At the transition-state theory on rev-vdW-DF2//r²SCAN+rVV10 (no better than guessing on published processes) level, the initial uptake of bis(ethylbenzene)molybdenum after the inhibitor pyridine (100 Pa; a full layer wherever it stays) on bare (100) face of TiN vs. amorphous SiO2 with 4.1 OH per nm² (under 10 Pa of precursor) (remark: this method missed its lab check on sticking probabilities; first steps on ideal surfaces, not a film's selectivity; one patch of a glass that a learned potential made; the limits are for a further step that takes 1 s or no time; the slab has a lower form; this approach missed its lab check on selectivity; uptake on SiO2 is rough; uptake on TiN(100) is rough) shows a lower limit of log10 of the uptake rate on TiN(100) over that on SiO2 at 150 °C of -23.0, a lower limit of log10 of the uptake rate on TiN(100) over that on SiO2 at 250 °C of -18.6, a lower limit of log10 of the uptake rate on TiN(100) over that on SiO2 at 350 °C of -15.6, an upper estimate of the log10 relative uptake rate, TiN (100) versus SiO2, at 150 °C of -20.7, an upper estimate of the log10 relative uptake rate, TiN (100) versus SiO2, at 250 °C of -14.1 and an upper estimate of the log10 relative uptake rate, TiN (100) versus SiO2, at 350 °C of -9.6.